DFT results

Within DD-PBE0 on HSE06 geometries, B_N in BN [F4̄3m] (charge +3, spin 1/2, about C1 symmetry) (remark: this charge is never the stable one) is found to have a total spin-up minus spin-down population of the B atoms of 0.73 electrons and a total spin-up minus spin-down population of the N atoms of 0.26 electrons.
Within r2SCAN on HSE06 geometries, the B_Si–C_Si center in 3C-SiC [F4̄3m] (3C polytype, charge 0, spin 1/2, about Cs symmetry) is found to have a total spin-up minus spin-down population of the B atoms of 0.02 electrons, a total spin-up minus spin-down population of the C atoms of 0.93 electrons and a total spin-up minus spin-down population of the Si atoms of 0.05 electrons.
Within PBEsol on HSE06 geometries, B on Mg's site next to interstitial H in MgO [Fm-3m] (charge +1, spin 1/2, about Cs symmetry) (remark: this charge is never the stable one) is found to have a total spin-up minus spin-down population of the B atoms of 0.31 electrons, a total spin-up minus spin-down population of the H atoms of 0.26 electrons, a total spin-up minus spin-down population of the Mg atoms of 0.05 electrons and a total spin-up minus spin-down population of the O atoms of 0.38 electrons.
B on Ge's site next to interstitial F in zinc-blende SiGe [F-43m] (an ordered alloy, charge -1, spin 1/2, about Cs symmetry) was studied in r2SCAN on HSE06 geometries (remark: this charge is never the stable one; probably depends on the cell's size), where its total spin-up minus spin-down population of the B atoms equals 0.00 electrons, its total spin-up minus spin-down population of the F atoms equals 0.04 electrons, its total spin-up minus spin-down population of the Ge atoms equals 0.56 electrons and its total spin-up minus spin-down population of the Si atoms equals 0.41 electrons.